crystal & theory & result \\
\hline
GeH2Cl2 at 200 °C & B3LYP-D3(BJ) saddle energies with OrbMol vibrations in transition-state theory and a hole-coating simulation & log10 of the exposure that coats the hole, in Pa·s 1.83 \\
HSiF2(NMe2) precursor at a process temperature of 400 °C & B3LYP-D3(BJ) saddle energies with OrbMol vibrations in transition-state theory and a hole-coating simulation & log10 of the exposure that coats the hole, in Pa·s 4.51; log10 of the slower surface's coated share -3.14 \\
GeH(NMe2)3, 120 °C & B3LYP-D3(BJ) saddle energies with OrbMol vibrations in transition-state theory and a hole-coating simulation & log10 of the exposure that coats the hole, in Pa·s 1.66; log10 of the slower surface's coated share -9.98 \\
SnMe2(OCH2CF3)2, 250 °C & B3LYP-D3(BJ) saddle energies with OrbMol vibrations in transition-state theory and a hole-coating simulation & log10 of the exposure that coats the hole, in Pa·s 2.26; log10 of the slower surface's coated share -0.06 \\
SnMe3(OCH2CF3), 250 °C & B3LYP-D3(BJ) saddle energies with OrbMol vibrations in transition-state theory and a hole-coating simulation & log10 of the exposure that coats the hole, in Pa·s 4.29; log10 of the slower surface's coated share -0.61 \\
BMeCl2, 100 °C & B3LYP-D3(BJ) saddle energies with OrbMol vibrations in transition-state theory and a hole-coating simulation & log10 of the exposure that coats the hole, in Pa·s 1.39 \\
BCl3 at 100 °C & B3LYP-D3(BJ) saddle energies with OrbMol vibrations in transition-state theory and a hole-coating simulation & log10 of the exposure that coats the hole, in Pa·s 1.59 \\
SiMe3(N(CC(C)(F)F)C(C)C(F)(F)F), 300 °C & B3LYP-D3(BJ) saddle energies with OrbMol vibrations in transition-state theory and a hole-coating simulation & log10 of the exposure that coats the hole, in Pa·s 9.86; log10 of the slower surface's coated share -8.38 \\